First-principles data

Crystal; Space group; Case; Functional; Remark; Result
S1 Te2 Zn3; P3m1, no. 156; uniaxial [11̄00] strain of +1%, laterally clamped; DFT (r2SCAN); -; directional harmonic mean hole mass ⟨1/m_h*⟩⁻¹ 0.323 mₑ
B2 C8 Hg1 N8; P3̄m1, no. 164; -; HSE06+D3; doubtful; directional harmonic mean hole mass ⟨1/m_h*⟩⁻¹ 3.014 mₑ
Hf1 K2 Li2 S4; C2/m, no. 12; -; hybrid DFT (HSE06); doubtful; directional harmonic mean hole mass ⟨1/m_h*⟩⁻¹ 0.719 mₑ
Ga1 In7 S4 Se4; P3m1, no. 156; under an applied pressure of 1 GPa; r2SCAN+D3(BJ); -; directional harmonic mean hole mass ⟨1/m_h*⟩⁻¹ 0.298 mₑ
As2 Co1 Mg2 O8; P1̄, no. 2; -; DFT (r2SCAN); doubtful; directional harmonic mean hole mass ⟨1/m_h*⟩⁻¹ 9.060 mₑ
Ba1 O3 Pd1; P6₃/mmc, no. 194; -; DFT (r2SCAN); -; directional harmonic mean hole mass ⟨1/m_h*⟩⁻¹ 2.927 mₑ
Al3 Ga1 P4 S12 Se4; P1, no. 1; -; DFT (PBEsol); -; directional harmonic mean hole mass ⟨1/m_h*⟩⁻¹ 0.780 mₑ
C₁₃H₁₀N₄O₅; C2, no. 5; under an applied pressure of 2 GPa; DFT-LDA; -; directional harmonic mean hole mass ⟨1/m_h*⟩⁻¹ 2.532 mₑ
Na2InBiI6; R3; +0.5% biaxial strain in the (0001) plane; DFT-LDA; -; directional harmonic mean hole mass ⟨1/m_h*⟩⁻¹ 0.515 mₑ
Al1 In3 P2 Sb2; Amm2, no. 38; -; DFT (r2SCAN); doubtful; directional harmonic mean hole mass ⟨1/m_h*⟩⁻¹ 0.130 mₑ
MgAgAlSe3; Cm; -; DFT (r2SCAN); -; "directional harmonic mean hole mass ⟨1/m_h*⟩⁻¹ 0.963 mₑ; modulus of rigidity (Hill average) 16.91 GPa; isotropic Young's modulus in the Voigt–Reuss–Hill (VRH) scheme 46.00 GPa; VRH Poisson's ratio 0.360; longitudinal sound velocity v_l (polycrystalline) 4.217 km s⁻¹"
Ag2 Sr1 Te2; C2/c, no. 15; -; DFT (r2SCAN); -; directional harmonic mean hole mass ⟨1/m_h*⟩⁻¹ 0.463 mₑ